DFT results

HSE06 on r2SCAN+rVV10 geometries predicts that polar orthorhombic (Pca21) HfO2 with Ti on 6.25% of the cation sites (clamped to the polar phase's (111) plane at -3% biaxial strain, in its own lowest orientation, one quasi-random Hf30Ti2O64 cell) (remark: not checked against measurements) has a ΔE_HOMO relative to the polar Pca2_1 film, aligned at the anions of -0.01 eV and a conduction band edge relative to that of the polar Pca21 film, with levels aligned at the anions of 0.00 eV.
PBE0-D3(BJ)//ωB97X-D3(BJ) gives the gas-phase abstraction Cu(acac)2 + CH3 → Cu(CH3C(O)CHC(CH2)O)(acac) + CH4 (acac: acetylacetonate) (remark: the same calculation in ωB97M-V missed its lab check on activation energies) an enthalpy of activation at 298 K (triplet pathway, from separated reactants) of 23.6 kJ mol⁻¹.
r2SCAN gives an O vacancy near the interface of amorphous ZrO2 on amorphous SiO2 (2.7 Å into the amorphous ZrO2 from interface 1, at a site bonded to 3 Zr, Fermi level at the VBM of amorphous ZrO2, against O2 molecules) (remark: one site in one model; includes a wider rearrangement of the stack; not converged with the cell's size; a lower structure may be missing; not checked against measurements) a formation energy (q = +2) of -1.83 eV.
r2SCAN with a full core hole predicts that an O atom (neighbours Ga at 1.84 Å (which has 4 O), In at 2.10 Å (5 O), In at 2.17 Å (5 O)) in amorphous phase of In-Ga-Zn-O with 2:1:1 cation stoichiometry (non-defective cell, melt-quench realization 1, spectrum broadened by 1 eV, photon energies calibrated using the experimental ZnO peak) (remark: not checked against measurements; a learned potential made the glass) has an O K-edge absorption cross section at the 1st of 2 peaks of 1.11 Mb and an O K-edge XAS intensity at the top of peak 2 of 2 (as a cross section) of 0.68 Mb.